## RhPtPd4 (C2/m), (001) surface, 8.4 Å film
r²SCAN+SOC results
work function: 5.23 eV

## ScAgGa (P31m, #157), copper on the silver site (Cu_Ag) (next to 3 Ga and 6 Sc), 1 in 9
DFT-HSE06 results
density of states within about 0.4 eV of the Fermi level: 0.315 states/eV per atom

## Se, film, in (001) orientation,, about 11 Å thick, with S for the outermost Se
DFT (LDA) results
density of states within about 0.2 eV of the Fermi level: 0.312 states/eV per atom

## NpOS (P4/nmm, #129), phosphorus on the sulfur site (P_S), 1 in 8
DFT-HSE06 results
remark: doubtful: the cells may be in different spin or electronic states, so their differences needn't come from the stated change
density of states within about 0.4 eV of the Fermi level: 0.248 states/eV per atom